Computed values

Crystal; Space group; Functional; Result
Cd5Se4Te; R3m; Stillinger-Weber (force field); lowest optical phonon at the zone centre (negative if imaginary) 36.93 cm⁻¹
Nb3BC3; Imm2; DFT-HSE06; formation energy -0.25 eV/atom